First-principles data

Within PBEsol, Pt3Cd3Sn2 in Pm (-2% biaxial strain in the (001) plane) is found to have a density of states within about 0.2 eV of the Fermi level of 0.335 states/eV per atom and a mean in-plane stress, positive in tension of -1.949 GPa.

Within PBE, a sheet of SrHfS6 is found to have a density of states within about 0.2 eV of the Fermi level of 0.330 states/eV per atom.

Within optB88-vdW, CoPtSi$_{4}$ in #123 is found to have a density of states within about 0.2 eV of the Fermi level of 0.225 states/eV per atom.

NbCrCN in #156 was studied in WC+SOC, where its density of states within about 0.2 eV of the Fermi level equals 0.239 states/eV per atom and its mean Fermi velocity equals 2.575 10⁵ m/s.

Within PBE, a sheet of ordered Zr$_{0.5}$Ti$_{1.5}$Te$_{2}$P is found to have a density of states within about 0.2 eV of the Fermi level of 0.446 states/eV per atom.

Within PBE, RuCo in #12 (+1.5% axial strain in the [010] direction) is found to have a density of states within about 0.2 eV of the Fermi level of 1.289 states/eV per atom, a mean Fermi velocity of 3.048 10⁵ m/s, a spin polarisation near the Fermi level of 7.15 %, a largest spin moment on one atom of 1.041 μB, an energy relative to the unstrained cell of 2.521 meV/atom and a uniaxial stress, positive in tension of 4.486 GPa.

Within RPBE, PbTiGe$_{2}$ in #25 (with the lattice vectors of PbSiGe$_{2}$) is found to have a density of states within about 0.2 eV of the Fermi level of 0.555 states/eV per atom and a mean Fermi velocity of 2.535 10⁵ m/s.

ordered Si$_{0.5}$Ge$_{0.25}$Sn$_{0.25}$ in #156 (uniaxial [0001] strain of +1.5%, laterally clamped) was studied in LDA, where its density of states within about 0.2 eV of the Fermi level equals 0.109 states/eV per atom, its energy relative to the unstrained cell equals 2.427 meV/atom and its uniaxial stress, positive in tension equals 2.259 GPa.